Computed values

[Pt(C2H4NO2)2] (solvent: water) (square planar, singlet, ligand bound by 2 amine N and 2 carboxyl O; ligand, in any protonation state: glycinate) was studied in B3LYP-D4/C-PCM with no outer waters, where its Pt-O(carboxy) bond length equals 2.042 Å and its Pt–N coordination bond length for the ligand's amine group equals 2.047 Å.